{"compound": "ordered EuPd2As0.5P1.5", "space_group": "Amm2", "method": "DFT (r2SCAN)", "remark": "without LO-TO splitting", "top optical phonon [cm-1]": 396}
{"compound": "MgGa2SiN4", "space_group": "I-42m", "method": "DD-r2SCANH", "computed band gap [eV]": 4.9}
{"compound": "SiBiSe3", "space_group": "R-3", "method": "r2SCAN+rVV10", "computed band gap [eV]": 1.0}
{"compound": "Zr2CN4", "space_group": "P-3m1", "method": "hybrid DFT (HSE06)", "remark": "doubtful", "volume [Å³/atom]": 12}